According to ωB97M-V/SMD//B3LYP-D4 with 12 explicit outer waters, the aqueous equilibrium [LaF4(H2O)3]⁻ + F⁻ ⇌ [LaF5(H2O)]²⁻ + 2 H2O (remark: this method missed its lab check; the method's mean absolute error on like measurements is 1.8 log units) has a log10 of the binding constant at 25 °C of -5.0 and a standard Gibbs energy of reaction at 25 °C of 28.3 kJ/mol. At the ωB97M-V/C-PCM//B3LYP-D4 with no outer waters level, the displacement of 2 H2O from [Cu(NH3)4(H2O)2]²⁺(aq) by NH3(aq) to form [Cu(NH3)5]²⁺(aq) (remark: the same calculation in ωB97M-V/SMD missed its lab check) shows a log10 of the binding constant at 25 °C of 1.6. At the r²SCAN-D4/SMD//B3LYP-D4 with no outer waters level, the aqueous equilibrium [In(H2O)6]³⁺ + HO2⁻ ⇌ [In(HO2)(H2O)5]²⁺ + H2O (ligand, in any protonation state: peroxide) (remark: the same calculation in ωB97M-V/SMD missed its lab check; the method's mean absolute error on like measurements is 8.8 log units) shows a log10 of the binding constant at 25 °C of 19.0. At the ωB97M-V/SMD//B3LYP-D4 with no outer waters level, the aqueous equilibrium [Mn(H2O)6]³⁺ + NH3 ⇌ [Mn(NH3)(H2O)5]³⁺ + H2O (remark: this method missed its lab check; the method's mean absolute error on like measurements is 8.1 log units) shows a log10 of the binding constant at 25 °C of 11.0 and a standard Gibbs energy of reaction at 25 °C of -62.8 kJ/mol. At the LC-ωPBE-D3(BJ)/SMD//B3LYP-D4 with no outer waters level, [In(H2O)6]3+ + C6H12NO4- = [In(C6H12NO4)(H2O)3]2+ + 3 H2O (aqueous) (ligand, in any protonation state: bicinate) (remark: the same calculation in ωB97M-V/SMD missed its lab check; the method's mean absolute error on like measurements is 8.8 log units) shows a log10 of the binding constant at 25 °C of 23.3. According to r²SCAN-D4/SMD//B3LYP-D4 with 12 explicit outer waters, the aqueous complexation reaction [In(C2H3N3)(H2O)5]3+ + C2H3N3 = [In(C2H3N3)2(H2O)4]3+ + H2O (ligand, in any protonation state: 1,2,4-triazole) (remark: the same calculation in ωB97M-V/SMD missed its lab check; the method's mean absolute error on like measurements is 1.9 log units; a structure keeps a stray imaginary mode) has a log10 of the binding constant at 25 °C of 0.8. According to PBE0-D3(BJ)/SMD//B3LYP-D4 with 12 explicit outer waters, [Co(H2O)6]3+ + C2H4NO2- = [Co(C2H4NO2)(H2O)4]2+ + 2 H2O (aqueous) (ligand, in any protonation state: glycinate) (remark: the same calculation in ωB97M-V/SMD missed its lab check; the method's mean absolute error on like measurements is 2.2 log units) has a log10 of the binding constant at 25 °C of 19.6. According to LC-ωPBE-D3(BJ)/SMD//B3LYP-D4 with no outer waters, the aqueous complexation reaction [Au(H2O)4]3+ + C2H7NO = [Au(C2H8NO)(OH)(H2O)2]3+ + H2O (ligand, in any protonation state: ethanolamine) (remark: the same calculation in ωB97M-V/SMD missed its lab check; the method's mean absolute error on like measurements is 8.8 log units; a structure keeps a stray imaginary mode) has a log10 of the binding constant at 25 °C of 29.0. At the ωB97M-V/SMD//B3LYP-D4 with 12 explicit outer waters plus a DLPNO-CCSD(T) correction found without them level, the binding of the C2H3N4⁻ anion to [Zn(H2O)6]²⁺ yielding [Zn(C2H3N4)(H2O)5]⁺ + H2O in water (ligand, in any protonation state: 3-amino-1,2,4-triazole) (remark: the same calculation in ωB97M-V/SMD missed its lab check; the method's mean absolute error on like measurements is 2.3 log units) shows a log10 of the binding constant at 25 °C of 6.0. According to r²SCAN-D4/SMD//B3LYP-D4 with no outer waters, [Mn(H2O)6]^2+ + C3H4N2 <=> [Mn(C3H4N2)(H2O)5]^2+ + H2O (aqueous) (ligand, in any protonation state: pyrazole) (remark: the same calculation in ωB97M-V/SMD missed its lab check; the method's mean absolute error on like measurements is 8.8 log units) has a log10 of the binding constant at 25 °C of 1.3. According to DLPNO-CCSD(T)/CBS//B3LYP-D4 plus ωB97M-V/SMD solvation with no outer waters, the aqueous equilibrium [ScCl(H2O)7]²⁺ + Cl⁻ ⇌ [ScCl2(H2O)5]⁺ + 2 H2O (remark: the same calculation in ωB97M-V/SMD missed its lab check; the method's mean absolute error on like measurements is 9.5 log units) has a log10 of the binding constant at 25 °C of 10.9. According to ωB97M-V/SMD//B3LYP-D4 with no outer waters, the aqueous equilibrium [In(C2H4NO2)(H2O)4]²⁺ + C2H4NO2⁻ ⇌ [In(C2H4NO2)2(H2O)2]⁺ + 2 H2O (ligand, in any protonation state: glycinate) (remark: this method missed its lab check; the method's mean absolute error on like measurements is 8.1 log units) has a log10 of the binding constant at 25 °C of 16.3 and a standard Gibbs energy of reaction at 25 °C of -93.2 kJ/mol. According to PBE0-D3(BJ)/SMD//B3LYP-D4 with no outer waters, the complexation reaction [In(H2O)6]³⁺ + C4H13N3 = [In(C4H13N3)(H2O)3]³⁺ + 3 H2O in water (ligand, in any protonation state: diethylenetriamine) (remark: the same calculation in ωB97M-V/SMD missed its lab check; the method's mean absolute error on like measurements is 8.8 log units) has a log10 of the binding constant at 25 °C of 28.1. According to ωB97M-V/C-PCM//B3LYP-D4 with no outer waters, aqueous complex formation ([Cu(H2O)6]^2+ + C4H4O4^2- = [Cu(C4H4O4)(H2O)5] + H2O) (ligand, in any protonation state: succinate) (remark: the same calculation in ωB97M-V/SMD missed its lab check) has a log10 of the binding constant at 25 °C of 24.1. According to LC-ωPBE-D3(BJ)/SMD//B3LYP-D4 with no outer waters, the aqueous equilibrium [SbF4(H2O)]⁻ + F⁻ ⇌ [SbF5]²⁻ + H2O (remark: the same calculation in ωB97M-V/SMD missed its lab check; the method's mean absolute error on like measurements is 8.8 log units) has a log10 of the binding constant at 25 °C of 7.9. At the ωB97M-V/SMD//B3LYP-D4 with 12 explicit outer waters level, the formation of [Ba(C2H3O2)(H2O)7]⁺ from [Ba(H2O)9]²⁺ and C2H3O2⁻ with release of 2 H2O in aqueous solution (ligand, in any protonation state: acetate) (remark: this method missed its lab check; the method's mean absolute error on like measurements is 1.8 log units) shows a log10 of the binding constant at 25 °C of -0.2 and a standard Gibbs energy of reaction at 25 °C of 1.0 kJ/mol. According to ωB97M-V/SMD//B3LYP-D4 with no outer waters, F⁻ binding to [RuF2(H2O)4]⁺ in water (giving [RuF3(H2O)3] + H2O) (remark: this method missed its lab check; the method's mean absolute error on like measurements is 8.1 log units) has a log10 of the binding constant at 25 °C of 14.6 and a standard Gibbs energy of reaction at 25 °C of -83.5 kJ/mol. At the PBE0-D3(BJ)/SMD//B3LYP-D4 with no outer waters level, [ZrF2(H2O)6]²⁺ + F⁻ = [ZrF3(H2O)5]⁺ + H2O in aqueous solution (remark: the same calculation in ωB97M-V/SMD missed its lab check; the method's mean absolute error on like measurements is 8.8 log units) shows a log10 of the binding constant at 25 °C of 21.7. At the ωB97M-V/SMD//B3LYP-D4 with 12 explicit outer waters level, the aqueous equilibrium [Sr(H2O)9]²⁺ + NH2OH ⇌ [Sr(NH2OH)(H2O)7]²⁺ + 2 H2O (ligand, in any protonation state: hydroxylamine) (remark: this method missed its lab check; the method's mean absolute error on like measurements is 1.8 log units) shows a log10 of the binding constant at 25 °C of 1.3 and a standard Gibbs energy of reaction at 25 °C of -7.5 kJ/mol. At the LC-ωPBE-D3(BJ)/SMD//B3LYP-D4 with no outer waters level, the aqueous equilibrium [Sc(H2O)7]³⁺ + F⁻ ⇌ [ScF(H2O)5]²⁺ + 2 H2O (remark: the same calculation in ωB97M-V/SMD missed its lab check; the method's mean absolute error on like measurements is 8.8 log units) shows a log10 of the binding constant at 25 °C of 26.1. According to r²SCAN-D4/SMD//B3LYP-D4 with 12 explicit outer waters, the aqueous complexation reaction [Fe(NH3)(H2O)5]3+ + NH3 = [Fe(NH3)2(H2O)4]3+ + H2O (remark: the same calculation in ωB97M-V/SMD missed its lab check; the method's mean absolute error on like measurements is 1.9 log units) has a log10 of the binding constant at 25 °C of 4.5. At the r²SCAN-D4/SMD//B3LYP-D4 with 12 explicit outer waters level, the displacement of 2 H2O from [Ge(H2O)4]²⁺ by Cl⁻ to yield [GeCl(H2O)2]⁺ in water (remark: the same calculation in ωB97M-V/SMD missed its lab check; the method's mean absolute error on like measurements is 1.9 log units) shows a log10 of the binding constant at 25 °C of 3.7. According to ωB97M-V/SMD//B3LYP-D4 with no outer waters, [SiF5(H2O)]⁻ + F⁻ = [SiF6]²⁻ + H2O (aqueous) (remark: this method missed its lab check; the method's mean absolute error on like measurements is 8.1 log units) has a log10 of the binding constant at 25 °C of 15.5 and a standard Gibbs energy of reaction at 25 °C of -88.4 kJ/mol. According to PBE0-D3(BJ)/SMD//B3LYP-D4 with 12 explicit outer waters, the aqueous complexation reaction [Ru(NH2OH)2(H2O)4]3+ + NH2OH = [Ru(NH2OH)3(H2O)3]3+ + H2O (ligand, in any protonation state: hydroxylamine) (remark: the same calculation in ωB97M-V/SMD missed its lab check; the method's mean absolute error on like measurements is 2.2 log units) has a log10 of the binding constant at 25 °C of 6.8.